MACE-MPA-0 (machine-learned potential) run on FeMn3Al2 in P4/mmm finished: largest normal-mode wavenumber at the simulation cell's Brillouin-zone center = 302.3 cm^-1
DFT-r2SCAN run on Bi3Au2CuCa6 in Immm finished: largest normal-mode wavenumber at the simulation cell's Brillouin-zone center = 191.7 cm^-1, energy of mixing ΔE_mix (reference states: Ca2AuBi and Ca2CuBi, both in space group Fm-3m) = -0.069 meV/atom
vdW-DF-cx run on GaBr2 in C2/m finished: largest normal-mode wavenumber at the simulation cell's Brillouin-zone center = 304.5 cm^-1
DFT-PBEsol run on marcasite-type RuSb2 in Pnnm finished: largest normal-mode wavenumber at the simulation cell's Brillouin-zone center = 248.8 cm^-1